SiH3(NMe2) adsorbed on Si(100)-(2×1), with one H on each dimer atom, coverage 0.85 per nm², intact by RPA+rSE@PBEsol//r²SCAN+rVV10 (remark: not checked against measurements) → adsorption energy (negative if bound) -0.37 eV